First-principles data

| crystal | case | theory | remark | E(TS) − E(adsorbed products) [eV] |
|---|---|---|---|---|
| (110) surface of silicon with every outermost atom terminated by a single fluorine atom | etch step (*Si)SiF3 → *SiF + SiF2(g) (SiF2 leaving; once the site has reacted with 2 F2), 1.25 nm² surface cell | HSE06-D3(BJ)//r²SCAN+rVV10 with a ωB97M-V cluster correction | r2SCAN+rVV10 missed its lab check on barriers; may include the relief of strain in an etched pit | 0.84 |